DFT results

crystal	symmetry	system	functional	result	lab value
ordered Ga₀.₇₅Al₀.₂₅P	P4̄3m	cadmium substituting for aluminum	r2SCAN, against HSE06's band edges	E_A − E_V 0.20 eV; deepest defect transition level, from the nearer of the VBM and CBM 0.20 eV	-
RuIr3	I4/mmm	(110) surface	r²SCAN	vacuum work function 4.86 eV	-
CdSiAsP	Cc	-	G0W0 from r2SCAN, before the exciton	theoretical G0W0 band gap without excitonic effects 1.92 eV	-
CsMo3Cl7	P-31c	(11-22) surface	r2SCAN+U+rVV10	surface formation energy 0.23 J m⁻²	-
BaTa₂O₆	Pbam	-	HSE06	theoretical smallest valence-to-conduction band separation at the same k-point 5.11 eV; density 7.92 g/cc; decomposition energy ΔE_d (compound minus competing phases) 7 meV atom⁻¹	BaTa2O6 (hexagonal, P6/mmm): density 7.65 g/cm³ (experimental density); BaTa2O6 (tetragonal, P4/mbm): band gap 3.8 eV
MgCrTi(PO₄)₃	R3c	-	r2SCAN+U	formation energy from the elements -2.74 eV/atom	-
LiCa₃SbO₆	R3̄c	-	r²SCAN	net magnetization 0.00 Bohr magnetons per atom	-
VPt₂Be	P4/mmm	-	r²SCAN	net magnetization 0.00 Bohr magnetons per atom	-
Lu2Be2SiO7	P-421m	-	r2SCAN+rVV10	shear modulus 100 GPa; E-modulus 254 GPa	-
BaAl₁₁	I4₁/amd	-	r²SCAN	incompressibility 70 GPa	-
La2Pd2O7	Fd-3m	-	r²SCAN	formation energy from the elements -2.03 eV/atom	-
Cd4ZnS5	I-4	-	HSE06	theoretical smallest valence-to-conduction band separation at the same k-point 2.32 eV; theoretical SOC-corrected band gap 2.30 eV	-
ordered Mg₀.₅Hg₀.₅O	R3̄m	-	r²SCAN	density 8.00 g/cc; decomposition energy ΔE_d (compound minus competing phases) -2 meV atom⁻¹; cohesive energy per atom 3.65 eV/atom	-
Ti3Co2Ga3	P4/mmm	(110) surface, slab: large	RPBE	ΔE_H (RPBE) -0.53 eV; RPBE-calculated adsorption energy E_ads for OH -0.866 eV; H adsorption energy minus OH adsorption energy (RPBE) 0.34 eV	-
In₅Bi	P1̄	non-spin-polarized	r²SCAN	density 7.72 g/cc; cohesive energy per atom 2.38 eV/atom; Fermi-level density of states 0.497 per eV per atom	-
Al2(CN2)3	R-3c	-	r2SCAN+rVV10	volume 10.5 Å³/atom	-